First-principles data

In2AuPd (P-3m1) by r2SCAN → bulk modulus 95 GPa
PtFe2 (C2/m) by r2SCAN → orbital-resolved DOS at E_F for Fe 3d (eV⁻¹ per Fe atom) 0.62, orbital-resolved DOS at E_F for Pt 5d (eV⁻¹ per Pt atom) 0.25
AuMg5Y6 (Cmmm) by r2SCAN → bulk modulus 49 GPa
OsMo2Ta6 (C2/m) by r2SCAN → tantalum 5d occupation number per atom 3.9, centroid of the occupied Ta 5d PDOS (E_F = 0) -2.19 eV, molybdenum 4d occupation number per atom 5.4, centroid of the occupied Mo 4d PDOS (E_F = 0) -2.04 eV, osmium 5d occupation number per atom 6.9, centroid of the occupied Os 5d PDOS (E_F = 0) -3.13 eV
Ni9NbSc2 (P4/mmm) by r2SCAN → ⟨ε_2^inter⟩ (800–2500 nm) 27
C15H15FN4O4 (P-1) by r2SCAN+rVV10 shifted to the HSE06 gap → long-wavelength index of refraction 1.74, clamped-ion dielectric permittivity ε(∞) 3.01, refractive index n (λ = 589 nm) 1.78, Δn (long-wavelength limit) 0.393, 589 nm birefringence 0.447, Abbe coefficient 23
Zn2Pd3Sc4 (C2/m) by r2SCAN → C11 102 GPa, C12 66.4 GPa, C13 80.9 GPa, C22 141 GPa, C23 82.7 GPa, C33 161 GPa
SiO2 (P212121) by r2SCAN → non-SOC r2SCAN band gap 6.34 eV [experiment: SiO2 (hexagonal, P3121): band gap 8.9 eV (direct)]